Simulation summary

r2SCAN gives rock salt GaN with Ca on 25% of the cation sites and Hf on 25% of the cation sites (stress-free, one quasi-random Ga24Ca12Hf12N48 cell) (remark: not checked against measurements) a lattice constant a of 4.565 Å.

LDA gives anatase TiO2 with 1 Al for Ti and 1 interstitial Li in 16 formula units (lowest arrangement found, stress-free, space group C2, the ideal anatase cell's axes a ≤ b) (remark: not checked against measurements) a lattice constant a of 3.751 Å, a lattice constant b of 3.751 Å, a lattice constant c of 9.394 Å, a volume per formula unit of 33.04 Å³ and a largest deviation of a cell angle from 90° of 0.1 degrees.